Calculated properties

According to DFT-PBEsol, In4Al3P6As [Cm] has a conduction-band effective mass of 0.11 m_0.

According to EAM (force field), cubic AgPdAl2 [Fm-3m] has an elastic stiffness coefficient c11 of 66.03 GPa, an elastic stiffness coefficient c12 of 90.97 GPa and an elastic stiffness coefficient c44 of 41.38 GPa.

At the DFT-PBEsol level, orthorhombic TiTa2Pt [Ama2] shows a lowest zone-center optical phonon frequency (negative if imaginary) of 94.87 cm⁻¹, an electron-phonon coupling parameter of 0.325 and an electronic mean free path at T = 300 K of 5.502 nm.

According to DFT-r2SCAN, orthorhombic MnPd5 [Cmmm] has a mass per unit volume of 10.92 g/cm³, a mean nearest-neighbour distance of 2.744 angstrom, a unit-cell parameter a of 3.888 angstrom, a lattice parameter b of 11.78 angstrom, a lattice constant c of 3.899 angstrom and a mean Mn-site bond distance (CN = 12) of 2.751 angstrom.

According to DFT-PBEsol, trigonal RbNaTeBr6 [P312] (remark: without LO-TO splitting) has a maximum zone-center phonon frequency (no LO-TO splitting) of 202 cm⁻¹.

At the DFT-PBEsol level, KZnSO4F [C2/c] (remark: without LO-TO splitting) shows a maximum zone-center phonon frequency (no LO-TO splitting) of 1116 cm⁻¹.

At the BEEF-vdW level, trigonal NiRu3Cu8 [P-3m1] (lattice parameters set to Co3NiCu8 values) shows a mean density of states in a window of roughly ±0.4 eV centred on EF of 0.717 states/eV per atom.

At the DFT-r2SCAN level, tetragonal TiWCu [P4/nmm] (+3.6% biaxial (110) strain at constant perpendicular cell length) shows a mean nearest-neighbour distance of 2.658 angstrom, a minimum distance from Ti to its nearest neighbors of 2.674 angstrom and a longest Ti bond length in the first coordination shell of 2.839 angstrom.